Calculated properties

Calculations on aqueous [Mn(C3H2O4)2(H2O)2]²⁻ (octahedral, sextet, ligand bound by 4 carboxyl O; ligand, in any protonation state: malonate) with ωB97M-V/SMD//B3LYP-D4 with no outer waters yield a lowest Wiberg bond order from Mn to the ligand's carboxyl O of 0.18, a highest Wiberg bond order from Mn to the ligand's carboxyl O of 0.19 and a Wiberg bond order from Mn to water of 0.12.